crystal, system, theory, remark, "integrated IR absorption intensity per cell, summed over both in-plane polarisations [km/mol]"
α-cristobalite SiO2(101) with 4.9 single silanols per nm², "band of the Hf-O stretch of OH bonded to Hf (mixed with the bend of OH bonded to Hf; the 3rd highest in wavenumber of 3 such; 2 modes per cell) at the reacting site before the step Hf-O-H* + TiCl4 → Hf-O-TiCl3* + HCl (earlier: HfCl4 binds at O-H and loses Cl as HCl, then H2O replaces the grafted group's Cl with OH, releasing HCl (three times)), 1.6 nm² cell", PBEsol, "not checked against measurements; rough, from few k-points", 420